Simulation summary

- Sn2TiZrS8, sheet, +3% biaxial strain in its plane: LDA ionization energy 6.83 eV
- GeSb2S4, sheet: LDA (remark: doubtful) ionization energy 6.25 eV
- ZrHfS4, sheet, +3% biaxial strain in its plane: PBE0@PBE ionization energy 7.53 eV
- GeSe, sheet, +3% uniaxial strain along a shortest lattice vector: LDA (remark: doubtful: the k-points may have missed a band edge, or a crossing of bands) ionization energy 4.64 eV
- Al2SeS, sheet, +1.5% biaxial strain in its plane: HSE06 ionization energy 6.51 eV
- HfSnS2Se2, sheet, +1.5% uniaxial strain along a shortest lattice vector: HSEsol (remark: doubtful) ionization energy 6.49 eV
- SnSSe, sheet, +2.25% uniaxial strain in its plane, at right angles to a shortest lattice vector, other dimensions held: MS2 ionization energy 6.39 eV
- PbSnI6, sheet, +4.8% biaxial strain in its plane: PBEsol ionization energy 6.39 eV
- BiSbTe3, sheet, +4.5% biaxial strain in its plane: PBE ionization energy 5.44 eV
- MoTe2, sheet: HSE06 ionization energy 5.23 eV
- BSb, sheet, +2.4% biaxial strain in its plane: PBE+D3(BJ) ionization energy 4.61 eV
- SnSe, sheet: PBE ionization energy 4.33 eV
- GeSb2SeTe3, sheet: HSE06 (remark: doubtful) ionization energy 4.98 eV
- In4Se3S, sheet: r2SCAN (remark: doubtful) ionization energy 6.33 eV
- BAs, sheet: RPBE ionization energy 4.85 eV
- InOCl, sheet, +2.4% biaxial strain in its plane: HSE06 ionization energy 8.84 eV